r2SCAN predicts that the (10-10) surface of TiRuP (space group P-62m) (5.4 Å film) has a WF of 4.05 eV.

PBEsol gives the (010) facet of orthorhombic lithium tantalate (space group Cmcm, orthorhombic) (7.5 Å thick layer) a WF of 5.38 eV.

r2SCAN gives the (112̄0) facet of rhombohedral NbTi₃C₂N₂ (space group R3m, rhombohedral) (7.6 Å thick layer) a WF of 3.39 eV.

r²SCAN+SOC gives the (110) surface of PaO2 (space group Fm-3m) (3.8 Å film) a WF of 2.25 eV.

v2-sregTM gives the (010) facet of monoclinic Au₃LaGe (space group Cm, monoclinic) (13.0 Å thick layer) a WF of 4.14 eV.

HSE06 predicts that the (100) facet of orthorhombic AlPd₅Mg₂ (space group Pbam, orthorhombic) (10.8 Å thick layer) has a WF of 4.05 eV.

PBEsol gives the (101̄0) facet of hexagonal Sc₂MgN (space group P6₃/mmc, hexagonal) (11.1 Å thick layer) a WF of 3.09 eV.

r2SCAN predicts that the (0001) surface of Sc4Pt2Ag (space group R-3m) (22.2 Å film) has a WF of 2.71 eV.

HSE06 gives the (110) surface of In3Al2P5 (space group C2/m) (14.1 Å film) a WF of 5.05 eV.

r2SCAN gives the (010) facet of orthorhombic Y₃C (space group Immm, orthorhombic) (9.9 Å thick layer) a WF of 2.66 eV.

PBEsol predicts that the (100) facet of tetragonal NiCrSrP₂ (space group I4̄m2, tetragonal) (3.8 Å thick layer) has a WF of 4.25 eV.

HSE12 gives the (110) facet of tetragonal Rh₄Mo (space group I4/m, tetragonal) (12.8 Å thick layer) a WF of 4.47 eV.

HISS predicts that the (101) facet of tetragonal GaPd₂Y₂ (space group P4/mbm, tetragonal) (11.5 Å thick layer) has a WF of 3.14 eV.

PBEsol predicts that the (112̄0) facet of rhombohedral Sn₂Ag₃Ni₃ (space group R3̄m, rhombohedral) (6.5 Å thick layer) has a WF of 4.63 eV.

HSEsol+SOC predicts that the (010) facet of orthorhombic In₂Ti (space group Cmmm, orthorhombic) (13.1 Å thick layer) (remark: doubtful) has a WF of 4.04 eV.

LDA gives the (100) surface of KCuFCl2 (space group I4/mcm) (13.9 Å film) a WF of 6.81 eV.

r2SCAN gives the (001) facet of monoclinic Ag₃Au₂ (space group C2/m, monoclinic) (4.5 Å thick layer) a WF of 4.38 eV.

r2SCAN gives the (112̄0) facet of rhombohedral ZnNiBe₆ (space group R3̄m, rhombohedral) (7.3 Å thick layer) a WF of 5.01 eV.

r²SCAN+SOC predicts that the (010) facet of monoclinic LaCa₅N₄ (space group C2/m, monoclinic) (5.4 Å thick layer) has a WF of 2.30 eV.

TASK gives a Cl atom occupying a Te lattice site in a sheet of Si₂Te (1 out of 8) (remark: doubtful) a WF of 3.74 eV.

r²SCAN+rVV10 gives a two-dimensional structure of tetragonal RhFeSe₂ (space group P4̄m2, tetragonal) (3 ML) a WF of 4.19 eV.

r2SCAN gives the (010) facet of monoclinic AgTeI (space group C2/m, monoclinic) (6.3 Å thick layer) a WF of 5.48 eV.

HSE06 gives the (0001) surface of Co3Ga4 (space group R-3m) (19.2 Å film) a WF of 4.56 eV.

HSE06 gives the (010) facet of orthorhombic In₂Au₃Sb (space group Cmcm, orthorhombic) (7.4 Å thick layer) a WF of 4.21 eV.